CFCOH on Ru(0001)
functional: rev-vdW-DF2
d_min(C–Ru), adsorbate C to surface Ru: 2.02 Å
intramolecular O–H bond length of the adsorbed species: 0.98 Å
intramolecular O–C bond length of the adsorbed species: 1.34 Å
carbon–carbon bond length in the adsorbate: 1.42 Å
intramolecular C–F bond length of the adsorbed species: 1.37 Å